Task: estimate the r2SCAN+rVV10 result for Tl$_2$Mg(CO$_3$)$_2$ in R$\bar{3}$, #148.
Answer: carbon electric field gradient (V$_{zz}$) 2.98 ×10²¹ V/m², asymmetry parameter η of the C EFG tensor 0.00, oxygen electric field gradient (V$_{zz}$) 11.9 ×10²¹ V/m², asymmetry parameter η of the O EFG tensor 0.93, abs(C$_Q$) for O 7.39 MHz and highest zero-field quadrupole resonance frequency of the O nuclei 1.98 MHz

Task: estimate the DFT-r2SCAN result for WFeB in Pnma, #62.
Answer: tungsten electric field gradient (V$_{zz}$) -4.44 ×10²¹ V/m², asymmetry parameter η of the W EFG tensor 0.69, iron electric field gradient (V$_{zz}$) -0.70 ×10²¹ V/m², asymmetry parameter η of the Fe EFG tensor 0.63, boron electric field gradient (V$_{zz}$) -0.19 ×10²¹ V/m² and asymmetry parameter η of the B EFG tensor 0.84

Task: estimate the r2SCAN+U result for MgMnF5 in P-1.
Answer: magnesium electric field gradient (V$_{zz}$) 1.40 ×10²¹ V/m², asymmetry parameter η of the Mg EFG tensor 0.19, abs(C$_Q$) for Mg 6.75 MHz and highest zero-field quadrupole resonance frequency of the Mg nuclei 2.01 MHz

Task: estimate the r2SCAN+rVV10 result for BaPdNpTe$_3$ in P2$_1$/m, #11.
Answer: barium electric field gradient (V$_{zz}$) 2.56 ×10²¹ V/m², asymmetry parameter η of the Ba EFG tensor 0.22, abs(C$_Q$) for Ba 14.6 MHz, highest zero-field quadrupole resonance frequency of the Ba nuclei 7.35 MHz, palladium electric field gradient (V$_{zz}$) -8.37 ×10²¹ V/m² and asymmetry parameter η of the Pd EFG tensor 0.95